## amorphous mixed oxide of indium, gallium and zinc in the atomic proportions 2:1:2, O atom (neighbours Ga at 1.88 Å (which has 4 O), Zn at 1.92 Å (3 O), In at 2.06 Å (4 O); 2.83 Å from the defect) at an O vacancy (charge +2; the missing O was bonded to 2 In and 1 Zn; nearest metals In at 2.2 Å, In at 2.3 Å, Zn at 2.5 Å, Zn at 2.9 Å and Ga at 3.5 Å)
HSE06 on r2SCAN geometries results
remark: such values missed their lab check; a learned potential made the glass
¹⁷O quadrupolar coupling constant C_Q: 6.36 MHz
electric-field-gradient (EFG) asymmetry η: 0.37

## amorphous Ga-Zn oxide (Ga:Zn = 5:1), O atom (bonded to 1 Ga and 2 Zn; 3.61 Å from the defect) at interstitial H (charge +1; as a hydroxyl; nearest metals Ga at 2.4 Å, Ga at 2.5 Å, Ga at 2.9 Å, Ga at 3.0 Å and Ga at 3.0 Å)
r²SCAN results
remark: such values missed their lab check; a learned potential made the glass
¹⁷O quadrupolar coupling constant C_Q: 5.13 MHz
electric-field-gradient (EFG) asymmetry η: 0.47

## amorphous mixed oxide of indium, gallium and zinc in the atomic proportions 1:4:1, O atom (bonded to 2 Ga and 1 Zn; 2.81 Å from the defect) at an O vacancy with one H 3.1 Å away (charge -1; as H on metal; the missing O was bonded to 3 Ga; the metals nearest to the vacant site are Ga at 1.6 Å, Ga at 2.3 Å, Ga at 2.6 Å, Ga at 3.0 Å and Zn at 3.2 Å)
r²SCAN results
remark: such values missed their lab check; a learned potential made the glass; it may ionize in a larger cell; metals trap two of the electrons, and in HSE06 such forms are almost never as stable as charge +1; includes a lasting rearrangement of the glass
¹⁷O quadrupolar coupling constant C_Q: 5.64 MHz
electric-field-gradient (EFG) asymmetry η: 0.66

## amorphous InZnO_x (In/Zn = 5/1), O atom (bonded to 4 In at 2.13 to 2.23 Å) (the lower in coupling of 2 such), melt-quench model no. 3, without defects
r2SCAN with semicore states results
remark: such values missed their lab check; a learned potential made the glass; the sign means little, as η is near 1
¹⁷O quadrupolar coupling constant C_Q: -1.78 MHz

## amorphous InGaO_x (In/Ga = 1/5), O atom (bonded to 3 Ga; 3.19 Å from the defect) at an O vacancy (charge +2; the missing O was bonded to 3 Ga; nearest metals Ga at 1.6 Å, Ga at 2.0 Å, Ga at 2.1 Å, In at 2.9 Å and Ga at 3.6 Å)
r²SCAN results
remark: such values missed their lab check; a learned potential made the glass
¹⁷O quadrupolar coupling constant C_Q: 5.99 MHz
electric-field-gradient (EFG) asymmetry η: 0.42

## amorphous GaZnO_x (Ga/Zn = 1/5), O atom (neighbours Zn at 1.82 Å (which has 3 O), Zn at 1.98 Å (4 O), Zn at 2.03 Å (4 O), Zn at 2.03 Å (4 O); 3.03 Å from the defect) at an O vacancy (charge +2; the missing O was bonded to 5 Zn; nearest metals Zn at 2.3 Å, Zn at 2.3 Å, Zn at 2.4 Å, Zn at 2.6 Å and Zn at 2.7 Å)
HSE06 on r2SCAN geometries results
remark: such values missed their lab check; a learned potential made the glass; includes a lasting rearrangement of the glass
¹⁷O quadrupolar coupling constant C_Q: 3.27 MHz
electric-field-gradient (EFG) asymmetry η: 0.23

## amorphous Ga-Zn oxide (Ga:Zn = 1:2), O atom (bonded to 4 Zn; 2.55 Å from the defect) at an O vacancy holding two H (charge 0; as two H on metals; the missing O was bonded to 4 Zn; nearest metals Zn at 1.6 Å, Zn at 1.8 Å, Zn at 2.3 Å, Zn at 2.6 Å and Zn at 3.4 Å)
HSE06 on r2SCAN geometries results
remark: such values missed their lab check; a learned potential made the glass
¹⁷O quadrupolar coupling constant C_Q: -3.27 MHz

## amorphous GaZnO_x (Ga/Zn = 1/1), O atom (bonded to 1 Ga and 3 Zn; 3.46 Å from the defect) at an O vacancy with one H 2.2 Å away (charge -1; as H on metal; the missing O was bonded to 1 Ga and 3 Zn; the metals nearest to the vacant site are Ga at 1.5 Å, Zn at 1.7 Å, Zn at 1.8 Å, Zn at 2.0 Å and Ga at 3.3 Å)
HSE06 on r2SCAN geometries results
remark: such values missed their lab check; a learned potential made the glass; metals trap two of the electrons
¹⁷O quadrupolar coupling constant C_Q: -3.15 MHz

## amorphous InGaO_x (In/Ga = 2/1), O atom (bonded to 3 In and 1 Ga; 3.98 Å from the defect) at interstitial H (charge -1; as a hydroxyl; nearest metals Ga at 2.4 Å, In at 2.5 Å, In at 2.7 Å, In at 2.9 Å and In at 3.0 Å)
HSE06 on r2SCAN geometries results
remark: such values missed their lab check; a learned potential made the glass; the structure isn't a minimum in HSE06; it may ionize in a larger cell; metals trap two of the electrons, and in HSE06 such forms are almost never as stable as charge +1
¹⁷O quadrupolar coupling constant C_Q: -2.49 MHz

## amorphous InZnO_x (In/Zn = 1/3), O atom (of a hydroxyl; neighbours In at 2.10 Å (which has 6 O), In at 2.20 Å (5 O), In at 2.32 Å (6 O); H at 0.973 Å; 0.97 Å from the defect) at interstitial H (charge +1; as a hydroxyl; nearest metals Zn at 2.3 Å, In at 2.5 Å, In at 2.5 Å, In at 2.7 Å and In at 2.8 Å)
r²SCAN results
remark: such values missed their lab check; a learned potential made the glass
¹⁷O quadrupolar coupling constant C_Q: -5.95 MHz
electric-field-gradient (EFG) asymmetry η: 0.43

## amorphous InGaO_x (In/Ga = 1/1), O atom (neighbours Ga at 1.88 Å (which has 4 O), In at 2.08 Å (4 O), In at 2.13 Å (4 O); 2.35 Å from the defect) at an O vacancy (charge 0; the missing O was bonded to 3 In and 1 Ga; nearest metals In at 1.6 Å, In at 2.0 Å, Ga at 2.4 Å, In at 2.4 Å and In at 3.7 Å)
r²SCAN results
remark: such values missed their lab check; a learned potential made the glass
¹⁷O quadrupolar coupling constant C_Q: 5.86 MHz
electric-field-gradient (EFG) asymmetry η: 0.21

## amorphous mixed oxide of indium, gallium and zinc in the atomic proportions 3:1:1, O atom (bonded to 2 In and 1 Ga; 2.90 Å from the defect) at an O vacancy holding two H (charge +2; as one H on metal and a hydroxyl; the missing O was bonded to 2 In and 1 Ga; nearest metals Ga at 1.7 Å, In at 2.3 Å, In at 2.9 Å, In at 3.3 Å and Zn at 3.4 Å)
HSE06 on r2SCAN geometries results
remark: such values missed their lab check; a learned potential made the glass; includes a lasting rearrangement of the glass
¹⁷O quadrupolar coupling constant C_Q: 6.19 MHz